Simulation summary

At the DFT (PBEsol) level, a Ca₂ZnN₂(1 0 0) slab [I4/mmm, no. 139] (film 3.6 angstroms in thickness) shows a surface energy of 0.9 J/m².
According to DFT (r2SCAN), a Mn₃Co₂(1 0 0) slab [C2/m, no. 12] (film 8.2 angstroms in thickness) (remark: doubtful: it includes the strain energy of another functional's geometry) has a surface energy of 3.8 J/m².
At the hybrid DFT (HSE06) level, a Sc₅IrNi₄(1 1 0) slab [P4/mmm, no. 123] (film 8.8 angstroms in thickness) (remark: doubtful: it includes the strain energy of another functional's geometry) shows a surface energy of 1.4 J/m².
At the TM level, an YAuSi(10-10) slab [P-62m, no. 189] (film 18.0 angstroms in thickness) (remark: doubtful: it includes the strain energy of another functional's geometry) shows a surface energy of 1.8 J/m².
At the PET-OMat-S (machine-learned potential) level, the (010) surface of Co6Ga5Al [Cmmm] (12.0 Å film) shows a surface energy of 1.4 J/m².
At the MACE-MPA-0 (machine-learned potential) level, a MgY₂HfO₆(0 1 0) slab [P2₁/c, no. 14] (film 11.3 angstroms in thickness) shows a surface energy of 1.3 J/m².
According to PET-OMat-S (machine-learned potential), the (11-20) surface of TaW2MoN4 [P-6m2] (7.1 Å film) has a surface energy of 2.1 J/m².
At the DFT (PBEsol) level, the (100) surface of Hf8Si [I4/mmm] (18.6 Å film) shows a surface energy of 2.1 J/m².
At the DFT (PBEsol) level, the (100) surface of MnPd2Ga [I4/mmm] (7.9 Å film) shows a surface energy of 1.7 J/m².
At the r2SCAN+D3(BJ)-ATM level, a Sb₃Te₂Se₂(0 0 1) slab [C2/m, no. 12] (film 14.3 angstroms in thickness) (remark: doubtful: it includes the strain energy of another functional's geometry) shows a surface energy of 0.2 J/m².
According to vdW-DF-C09, a MoMn₂Al(1 1 0) slab [P4/mmm, no. 123] (film 4.2 angstroms in thickness) (remark: doubtful: it includes the strain energy of another functional's geometry) has a surface energy of 2.6 J/m².
According to r2SCAN+SOC, an AuGaSe₂(1 0 1) slab [P4₂/m, no. 84] (film 4.4 angstroms in thickness) (remark: doubtful: it includes the strain energy of another functional's geometry) has a surface energy of 0.3 J/m².
At the DFT (r2SCAN) level, an Ir₄Rh₅(1 0 0) slab [I4/mmm, no. 139] (film 8.1 angstroms in thickness) shows a surface energy of 2.8 J/m².
At the hybrid DFT (HSE06) level, the (1 1 0) surface of dipotassium peroxide (KO) [Cmce, no. 64] (film 9.6 angstroms in thickness) shows a surface energy of 0.4 J/m².
At the DFT (r2SCAN) level, a Co₅Se₈(0 0 1) slab [F-43m, no. 216] (film 9.7 angstroms in thickness) shows a surface energy of 0.4 J/m².
According to DFT (LDA), an IrAl₆Si₂(10-10) slab [P-62m, no. 189] (film 17.3 angstroms in thickness) (remark: doubtful: it includes the strain energy of another functional's geometry) has a surface energy of 1.0 J/m².
According to TM, a BaCa₃Ge₂(0 1 0) slab [Pmc2₁, no. 26] (film 9.0 angstroms in thickness) (remark: doubtful: it includes the strain energy of another functional's geometry) has a surface energy of 0.8 J/m².
According to DFT (r2SCAN), a KRhTe₂(10-10) slab [P-3m1, no. 164] (film 17.7 angstroms in thickness) has a surface energy of 0.4 J/m².
According to hybrid DFT (HSE06), a RbNbCl₆(11-20) slab [R-3, no. 148] (film 4.7 angstroms in thickness) has a surface energy of 0.0 J/m².
According to MACE-MPA-0 (machine-learned potential), the (10-10) surface of MoCo5 [P-62m] (15.1 Å film) has a surface energy of 2.9 J/m².
According to WC, a NaCl-type potassium bromide(0 0 1) slab (film 19.7 angstroms in thickness) has a surface energy of 0.1 J/m².
At the BEEF-vdW level, a Ti₂CAs(11-20) slab [R-3m, no. 166] (film 4.8 angstroms in thickness) (remark: doubtful: it includes the strain energy of another functional's geometry) shows a surface energy of 1.9 J/m².
According to r2SCAN+SOC, a RhAl₈(1 0 0) slab [I4/mmm, no. 139] (film 12.6 angstroms in thickness) has a surface energy of 1.1 J/m².
At the hybrid DFT (HSE06) level, the (110) surface of CoCrO4 [Cmcm] (8.9 Å film) shows a surface energy of 1.5 J/m².